| Compound | Symmetry | System | Functional | Remark | Step-induced dipole moment μ per edge repeat (μ > 0 lowers the work function) [D] |
|---|---|---|---|---|---|
| Ni | Fm-3m | open step edge parallel to [11-2] between (111) terraces, unreconstructed, one layer high, from the vicinal (354) surface with terraces 9.8 Å wide | RPBE on rescaled PBEsol geometries | such dipoles came out smaller than the few measured ones | 0.290 |
| Co | Fm-3m | [011]-oriented step edge on the (100) face, unreconstructed, one layer high, from the vicinal (11 -1 1) surface with terraces 13.5 Å wide | DFT-PBEsol | such dipoles came out smaller than the few measured ones | 0.096 |
| TiN | Fm-3m | open step along [11-2] on the N-ended (111) surface, unreconstructed, one layer high, from the vicinal (7 11 9) surface with terraces 13.4 Å wide, second lowest-energy edge termination in PBEsol at midway chemical potentials, whose least coordinated atom is N with 2 neighbours, stoichiometric | r²SCAN+rVV10 on rescaled PBEsol geometries | such dipoles came out smaller than the few measured ones | 0.836 |